Formula	Space group	Method	G [GPa]	Elastic modulus [GPa]
manganese(II) nitrate	#205	r2SCAN+U	10	28